DFT results

HSE06 ΔSCF on r2SCAN+rVV10 geometries predicts that a C atom (in C5HCuF6O2; bonded to O and 2 C; one of 2 alike) of the adsorbed product of the step O-H* + Cu(hfac)2 → O-Cu(hfac)* + Hhfac on (101)-oriented α-cristobalite SiO2 with a single-silanol surface concentration of 4.9 × 10¹⁴ cm⁻² (0.61 nm⁻² coverage) (remark: its lab check passed, but had no case like this; the product may have lower forms; less sure, as electrons probably drifted into a level that the hole pulls down) has a BE(C 1s) relative to E_vac of the surface prior to adsorption (single-line experimental calibration) of 294.17 eV.
PBEsol ΔSCF on r2SCAN+rVV10 geometries predicts that a C atom (bonded to 3 H and N; 5.7 Å above the adsorbate-free surface's top heavy atom; one of 5 alike) of intact adsorbed HfCp(NMe2)3 on fluorinated m-HfO2(-111) at a coverage of 18.3 F atoms nm⁻² (0.76 nm⁻² coverage) (remark: its lab check passed, but had no case like this; the surface is metastable, as it has a lower form; a bond of the surface opens) has a BE(C 1s) relative to E_vac of the surface prior to adsorption (single-line experimental calibration) of 292.21 eV.
HSE06 ΔSCF on r2SCAN+rVV10 geometries gives a C atom (bonded to H, 2 C and Ru, and to Zr of the surface) of intact adsorbed Ru(EtCp)2 on OH-terminated m-ZrO2(-111) (4.5 bridging OH nm⁻²) (0.75 nm⁻² coverage) (remark: its lab check passed, but had no case like this) a BE(C 1s) relative to E_vac of the surface prior to adsorption (single-line experimental calibration) of 289.28 eV.
PBEsol ΔSCF on r2SCAN+rVV10 geometries gives a C atom (in a molecule with no bond to the surface; bonded to 3 H and C; one of 8 alike) of intact adsorbed Hf(NEt2)4 on (0001)-oriented α-Al2O3 with its surface hydroxylated to 15.3 bridging OH per nm² (0.73 nm⁻² coverage) (remark: its lab check passed, but had no case like this) a BE(C 1s) relative to E_vac of the surface prior to adsorption (single-line experimental calibration) of 289.18 eV.